Simulation summary

Crystal, Space group, Functional, Result
CuGeSbSe, "R3m, rhombohedral", r²SCAN, formation enthalpy -0.13 eV/atom
Zr3AlC4, Pm-3m, r²SCAN, B_0 213 GPa
Ge₂Sb₂Se₅, "P2₁/m, monoclinic", HSE06, calculated direct band gap 0.46 eV; calculated band-gap energy (incl. SOC) 0.41 eV
Cu₁₆ScIn₇O₃₂, "C2, monoclinic", r2SCAN+U, B_0 176 GPa